DFT results

At the DFT (PBE) level, the (010) surface plane of PdNiTe4 [C2/m, monoclinic] (slab thickness = 6.0 Å) shows a nearest-neighbor distance averaged over all atoms of 2.551 angstrom, a geometric slab thickness excluding atomic radii of 4.064 angstrom and a shortest interatomic contact of 2.479 angstrom.

At the PBE+D3 level, NaLiAg6I8 [F-43m, cubic] (remark: doubtful: it includes the strain energy of another functional's geometry) shows an excess enthalpy over a mechanical mixture of P-43m LiAg3I4 and P-43m NaAg3I4 of 3.815 meV/atom.